Calculated properties

With r2SCAN, we obtain for ferric tellurite (Fe2(TeO3)3) (P63/m, #176) a G of 16 GPa and a Young's modulus (Y) of 42 GPa.

With r2SCAN+rVV10, we obtain for Hf20C16Sb8I (P-3m1, #164) a density ρ of 9.99 g/cc, an E_coh of 7.15 eV per atom and a density of states at the Fermi energy of 0.204 per eV per atom.

With LDA, we obtain for a (112)-oriented surface of Au3Pt2La (Imm2, #44) an E_surf of 1.6 J m-2.

Calculations on Rh3Ni (Pmmn, #59) with r2SCAN yield a G of 92 GPa and a Young's modulus (Y) of 243 GPa.

Calculations on a (010)-oriented surface of Al4MgAs4Te (Pca21, #29) with r2SCAN+rVV10 yield an ionisation energy of 5.0 eV.

With r2SCAN+D4, we obtain for a (001)-oriented surface of As3Se4 (C2/m, #12) an electron work function of 4.7 eV.

Calculations on the (110) surface of SrHg2In (Fm-3m) with RPBE (remark: relaxed again to a volume 14% larger than its try's) yield a DFT-RPBE CO adsorption energy of -0.28 eV.

With HSE06, we obtain for NaCaO(OH) (Cmcm) a computed smallest valence-to-conduction band separation at the same k-point of 3.82 eV.